DFT (r2SCAN) run on Al6 Ba3 La6 O35 Re4 Sr6 (space group Immm) finished: formation energy from the elements = -3.06 eV/atom
optB86b-vdW run on Bi1 Li1 (space group Cmcm), no spin finished: formation energy from the elements = -0.29 eV/atom
r²SCAN+rVV10 run on N6 W3 Zr2 (space group P63/mcm) finished: formation energy from the elements = -1.08 eV/atom
DFT (r2SCAN) run on Cu2 Na1 Te3 Ti1 (space group R3m) finished: formation energy from the elements = -0.52 eV/atom
DFT (r2SCAN) run on Ca3Ag4Si3 (space group Pmc21) finished: formation energy from the elements = -0.38 eV/atom
r²SCAN+rVV10 run on Mg2Be2ON2 (space group R-3m) finished: formation energy from the elements = -1.76 eV/atom
DFT (r2SCAN) run on Hf1 S5 Sn1 Sr1 (space group P21/m) finished: formation energy from the elements = -1.47 eV/atom
r²SCAN+rVV10 run on S4 Ti1 W1 (space group P3m1), no spin finished: formation energy from the elements = -1.18 eV/atom
DFT (r2SCAN) run on Co1 N5 Ti2 W1 (space group Cmc21) finished: formation energy from the elements = -0.79 eV/atom
DFT (r2SCAN) run on Ge2 O5 W1 (space group P-1) finished: formation energy from the elements = -1.76 eV/atom
DFT (r2SCAN) run on Sc2 Si1 Ti1 (space group Pbcm) finished: formation energy from the elements = -0.54 eV/atom
DFT (r2SCAN) run on strontium yttrate (space group P-6) finished: formation energy from the elements = -3.58 eV/atom
DFT (r2SCAN) run on Cs3 N2 Pr1 (space group P-421m) finished: formation energy from the elements = -0.46 eV/atom
rev-vdW-DF2 run on orthorhombic palladium disulfide finished: formation energy from the elements = -0.32 eV/atom; vs measured: formation enthalpy = -18.7 kcal/mol (298 K)
DFT (r2SCAN) run on TaFeAl2 (space group Cmcm) finished: formation energy from the elements = -0.14 eV/atom
r²SCAN+U run on Ir1 Ni2 O4 (space group Immm) finished: formation energy from the elements = -1.00 eV/atom
hybrid DFT (HSE06) run on nickel rhodite (space group Fd-3m) finished: formation energy from the elements = -1.06 eV/atom
DFT (r2SCAN) run on P2 Se12 Sr4 Y2 (space group P21) finished: formation energy from the elements = -1.55 eV/atom
DFT (r2SCAN) run on BaPbO3 (space group Imma) finished: formation energy from the elements = -1.92 eV/atom
DFT (r2SCAN) run on Hf12Re3Ir49 (space group I4/mmm) finished: formation energy from the elements = -0.68 eV/atom
DFT (r2SCAN) run on B4 Be4 W3 (space group I4/mmm) finished: formation energy from the elements = -0.23 eV/atom
r²SCAN+rVV10 run on ruthenium(VI) oxide (space group P21) finished: formation energy from the elements = -0.74 eV/atom
r²SCAN+rVV10 run on Al1 Ni4 P1 Se4 (space group P-42c) finished: formation energy from the elements = -0.29 eV/atom
DFT (r2SCAN) run on Al3 N4 Sc1 (space group Pm-3m) finished: formation energy from the elements = -1.46 eV/atom
r²SCAN+rVV10 run on Ag5S3 (space group P-1) finished: formation energy from the elements = -0.07 eV/atom
DFT (r2SCAN) run on NaV4O8 (space group I-4) finished: formation energy from the elements = -2.59 eV/atom
DFT (r2SCAN) run on Fe1 Ge3 Mn3 (space group Cm) finished: formation energy from the elements = -0.08 eV/atom
DFT (r2SCAN) run on MnCoAl2 (space group I4/mmm) finished: formation energy from the elements = -0.35 eV/atom
DFT (r2SCAN) run on Ge3 Zr2 (space group Imma) finished: formation energy from the elements = -0.71 eV/atom
r²SCAN+rVV10 run on Cu2 Mg1 Si1 Te4 (space group C2) finished: formation energy from the elements = -0.30 eV/atom
DFT (r2SCAN) run on Al1 La3 O9 Sc2 (space group P-3c1) finished: formation energy from the elements = -3.74 eV/atom
DFT (r2SCAN) run on Ir1 Mg1 Rh2 Y1 Zn1 (space group Cm) finished: formation energy from the elements = -0.58 eV/atom